Simulation summary

LDA run on GeSb2Te4, sheet, +1% uniaxial strain in its plane, at right angles to a shortest lattice vector (remark: doubtful) finished: ionization potential (IP) = 4.72 eV
GGA-PBE run on manganese phosphorus trisulfide, two-dimensional crystal (remark: not the ground state) finished: ionization potential (IP) = 5.30 eV